DFT results

At the DD-r²SCAN level, Ni on Si's site in 4H-SiC (P63mc) (on the hexagonal site of Si, net spin 3 μB at charge -1 and 2 μB at charge -2) shows a transition level above valence band (-1/-2) of 2.42 eV and a transition level below conduction band (-1/-2) of 1.08 eV. At the DFT (r2SCAN) level, a Mo substitutional on Hf (MoHf) in monoclinic HfO<sub>2</sub> (most stable configuration of each charge state) (remark: not checked against measurements) shows a transition level above valence band (0/-1) of 3.30 eV, a pressure coefficient of the transition level's height above the valence band (0/-1) of 38 meV/GPa and a pressure coefficient of the transition level's depth below the conduction band (0/-1) of -33 meV/GPa.